Simulation summary

At the optB88-vdW on rev-vdW-DF2 geometries level, an ordered monolayer of the carboxylic acid C5H10O2 (R-COOH → RCOO* + H*, R = butyl, H* on a surface anion) on bare tetragonal SrTiO3(001), SrO-ended (4.95 molecules per nm², 3 per cell) (remark: not checked against measurements) shows a reaction energy per molecule (from the uncoated surface and the gas, negative if favourable) of -2.50 eV.
At the rev-vdW-DF2 level, an ordered monolayer of the alkene C20H40 (C-H* + R-CH=CH2 → C-CH2CH2R*, R = octadecyl) on diamond(111), with one H on each top C atom (5.21 molecules per nm², 2 per cell) (remark: not checked against measurements) shows a reaction energy per molecule (from the uncoated surface and the gas, negative if favourable) of -1.82 eV and a reaction energy per area (from the uncoated surface and the gas, negative if favourable) of -9.5 eV/nm².
According to r2SCAN+rVV10 on rev-vdW-DF2 geometries, an ordered monolayer of the phosphonic acid C18H39O3P (R-PO(OH)2 → RPO3H* + ½ H2, R = octadecyl) on bare Al(111) (3.63 molecules per nm², 1 per cell) (remark: not checked against measurements; a thicker slab binds a little more weakly) has a reaction energy per molecule (from the uncoated surface and the gas, negative if favourable) of -3.95 eV.
At the rev-vdW-DF2 level, an ordered monolayer of the thiol C6H5F9S (R-SH → RS* + H*, R = 1H,1H,2H,2H-perfluorohexyl, H* on a surface anion) on bare wurtzite ZnO(10-10) (1.99 molecules per nm², 1 per cell) (remark: not checked against measurements) shows a reaction energy per molecule (from the uncoated surface and the gas, negative if favourable) of -2.47 eV and a reaction energy per area (from the uncoated surface and the gas, negative if favourable) of -4.9 eV/nm².